Computed values

Task: estimate the DFT (PBEsol) result for Sr2SbBr (#141).
Answer: elastic modulus C13 9.71 GPa, elastic modulus C33 40.28 GPa, elastic modulus C44 12.07 GPa, Poisson's ratio (Hill) 0.238, longitudinal wave velocity of the polycrystalline aggregate 3.365 km s⁻¹ and v_t (polycrystal) 1.974 km s⁻¹